DFT results

interstitial oxygen close to the interface of a-HfO2 on 1L MoS2, 0.1 Å into the monolayer MoS2 from interface 1, bonded to 1 S at charge 0, bonded to 1 H + 1 Hf at charge -2 by HISS (remark: one site in one model; the defect moves or rebonds away from this site; the same calculation in HSE06 missed its lab check) → transition level above valence band of monolayer MoS2 (0/-2) 1.71 eV